Computed values

## ZnIn2Te2S2 [P1, no. 1], for T = 600 K
r2SCAN+rVV10 results
median mean free path Λ of thermal energy carriers: 50 nm
median speed of heat-carrying phonons: 1.9 km s⁻¹
median τ of heat-carrying phonons: 23 ps

## Sr2NbWN5 [Cmc2_1, no. 36], for T = 300 K
r2SCAN meta-GGA results
median mean free path Λ of thermal energy carriers: 20 nm
median speed of heat-carrying phonons: 2.5 km s⁻¹
median τ of heat-carrying phonons: 7.7 ps

## rock-salt gallium mononitride, for T = 300 K
r2SCAN meta-GGA results
median mean free path Λ of thermal energy carriers: 22 nm
median speed of heat-carrying phonons: 5.1 km s⁻¹
median τ of heat-carrying phonons: 4.3 ps

## FeCrV4O12 [C2], at 300 K
r2SCAN+U results
median mean free path Λ of thermal energy carriers: 34 nm
median speed of heat-carrying phonons: 3.1 km s⁻¹
median τ of heat-carrying phonons: 9.4 ps